First-principles data

Q: What does rev-vdW-DF2 give for an adlayer of RuCp on Al/Ru-terminated RuAl(110) (1.77 nm² cell)?
A: The work function Φ at 0.6 nm⁻² is 4.46 eV, the layer-averaged Bader charge of the adsorbates at a surface density of 0.6 nm⁻² is -0.33 e, the work function Φ at 1.1 nm⁻² is 4.21 eV, the layer-averaged Bader charge of the adsorbates at a surface density of 1.1 nm⁻² is -0.39 e, the work function Φ at 1.7 nm⁻² is 4.06 eV and the layer-averaged Bader charge of the adsorbates at a surface density of 1.7 nm⁻² is -0.40 e.

Q: What does DD-PBE0 on HSE06 geometries give for a cobalt interstitial in corundum (Al2O3) (charge +2, spin 3/2, about Ci symmetry, nucleus: Al with 6 O at 1.83 to 2.01 Å, 3.69 Å from the atom with the most spin, mean of 2 alike) (remark: the isotropic part lacks core polarization)?
A: The ²⁷Al isotropic hyperfine coupling constant is 1.07 MHz and the ²⁷Al anisotropic hyperfine constant b (A∥ = a + 2b) is 0.47 MHz.

Task: estimate the HSE06 ΔSCF on r2SCAN geometries result for the metal atom (of those within 4 Å) whose 1s level changes most at interstitial H (charge +1) in amorphous Ga-Zn-O with Ga:Zn = 2:1 (remark: not checked against measurements; a learned potential made the glass; without the cell's charged background, about 0.2 eV higher per unit of positive charge; some sites include a lasting rearrangement of the glass).
Answer: minimum Zn 2p core-level binding-energy shift over 13 Zn sites (relative to the Zn mean in the defect-free film) -0.30 eV and highest zinc 2p binding-energy shift among the 13 sites occupied by zinc, with that element's mean in the defect-free film taken as zero 0.83 eV

Task: estimate the PBEsol on HSE06 geometries result for a technetium dopant on a magnesium site in periclase (MgO) (charge +3, spin 1, about D4h symmetry, nucleus: O with 6 Mg at 2.08 to 2.14 Å, 3.6 Å from the atom with the most spin, mean of 8 alike).
Answer: Fermi contact hyperfine coupling a_iso of ¹⁷O -0.52 MHz, anisotropic part b of the ¹⁷O hyperfine interaction (A∥ = a_iso + 2b) 0.26 MHz, eQV_zz/h at the ¹⁷O nucleus -0.21 MHz and spin density integrated over the atom's Voronoi cell 0.001 electrons